Calculated properties

Within r²SCAN, a Cu dopant on a Ni site in NiRuSc2 (P4/mmm) (1 in 8) is found to have a lattice constant a of 3.206 Å, a lattice constant c of 6.242 Å, a mean distance from the doped site to its 8 nearest neighbours of 2.784 Å and a change in volume per atom of 0.599 %.